Computed values

r²SCAN run on Y2MgSe4 [Fd-3m] finished: density = 4.37 g/cm³, energy above competing phases = 2 meV/atom, cohesive energy = 4.85 eV/atom
r2SCAN0 run on strontium silver tin fluoride (Sr₇AgSn₈F₄₈) [I4/mmm] finished: density = 3.30 g/cm³, energy above competing phases = 15 meV/atom
r²SCAN run on TaGe [Pnma] finished: density = 12.70 g/cm³, energy above competing phases = 264 meV/atom, cohesive energy = 5.99 eV/atom, states at Fermi level = 0.67 per eV per atom
r2SCAN+rVV10 run on SrInP [P4/nmm] finished: density = 4.52 g/cm³, energy above competing phases = 53 meV/atom, cohesive energy = 3.59 eV/atom, states at Fermi level = 0.21 per eV per atom
r2SCAN+rVV10 run on ordered Mg₀.₇₅Hg₀.₂₅Te [I4̄2m] finished: density = 4.83 g/cm³, energy above competing phases = 10 meV/atom, cohesive energy = 2.83 eV/atom
r²SCAN run on intermetallic Fe₂Ga₃ [P3̄m1] finished: density = 7.24 g/cm³, energy above competing phases = 9 meV/atom, cohesive energy = 3.67 eV/atom, states at Fermi level = 0.30 per eV per atom
r²SCAN run on palladium carbide (Pd₈C) [Fm3̄m], no spin finished: density = 11.22 g/cm³, cohesive energy = 4.43 eV/atom, states at Fermi level = 0.613 per eV per atom
r²SCAN run on PtSi₁₅C₁₆ [Cm] finished: density = 3.97 g/cm³, energy above competing phases = 180 meV/atom, cohesive energy = 6.30 eV/atom